AgGaTeS (space group I2_12_12_1, no. 24); r²SCAN+rVV10; slope of ω(P) for the highest-energy phonon 8.6 cm-1/GPa; mode Grüneisen parameter γ of the highest optical phonon 1.39; lowest mode Grüneisen parameter γ_i, excluding modes below 50 cm-1 -0.4; bulk modulus (K) 53 GPa
I-Cu2WS4 (space group I-42m); r²SCAN+rVV10; slope of ω(P) for the highest-energy phonon 2.6 cm-1/GPa; mode Grüneisen parameter γ of the highest optical phonon 0.14; lowest mode Grüneisen parameter γ_i, excluding modes below 50 cm-1 -0.2; bulk modulus (K) 25 GPa